DFT-r2SCAN run on tungsten at the Σ11 (113)[11̄0] symmetric tilt boundary of body-centered cubic Mo, substituting on the most open Mo site, one solute atom per 0.99 nm² (remark: this method missed its lab check) finished: solute binding energy relative to a substitutional site in bulk Mo, negative if bound = 0.19 eV
DFT-HSE06 run on zinc-blende SiGe (F-43m), vacancy of Ge, an ordered alloy, charge -3, spin 1/2, about C2v symmetry, nucleus: Si with 4 Ge at 2.41 to 2.46 Å, 4.39 Å from the atom with the most spin, mean of 2 alike (remark: a lower, rearranged state exists; the state is in doubt) finished: net unpaired spin inside the atomic Voronoi polyhedron = 0.044 electrons, spin-up minus spin-down s occupation in the atom's PAW sphere = 0.005 electrons, p contribution to the site's PAW-sphere spin magnetisation = 0.015 electrons, atomic d spin population ρd (PAW sphere) = 0.001 electrons
ωB97M-V/C-PCM//B3LYP-D4 run on aqueous cleavage of the Si-N bond of Si(OSi(OH)3)(OH)2-NHSiH3 (a cluster model of nitride with silica on it) by HF, 3 further explicit waters, etchant at 1 mol/L, associative path (remark: this method missed its lab check) finished: Gibbs energy change ΔG for forming the prereaction complex from the separated reactants at 25 °C = 24.3 kJ/mol, first transition-state free energy referenced to the reactants at infinite separation (silicon–fluorine bond formation, 25 °C) = 36.8 kJ/mol, Gibbs free energy of the intermediate (adduct) relative to the separated reactants at 25 °C = -19.3 kJ/mol, ΔG of TS2 vs. separated reactants (Si–N cleavage, 25 °C) = -2.2 kJ/mol, Gibbs free energy of the product complex relative to the separated reactants at 25 °C = -35.7 kJ/mol
optB88-vdW//rev-vdW-DF2 run on cleavage of iodine from surface-bound SiI₂, with SiI and I both staying adsorbed, on NbSi₂(101̄2) terminated by silicon (remark: the same calculation in rev-vdW-DF2 missed its lab check; the surface itself rearranges) finished: transition-state energy relative to the adsorbed reactant = 0.03 eV